DFT results

Q: What does r2SCAN+rVV10 give for GaInS₂Se in a single α-In₂Se₃-type layer with bottom-up stacking S, Ga, Se, In, S (coherent P reversal, clamped lattice, initial state: fourfold metal bottom, sixfold top, s = path length in all-atom coordinates, polar form = fourfold metal below) (remark: not checked against measurements)?
A: The V(top vacuum) − V(bottom vacuum) at s = 4.38 Å is 1.26 V.